Computed values

HSE06 gives monoclinic YCuGa (space group C2/m, no. 12) a K$_{0}$ of 81 GPa.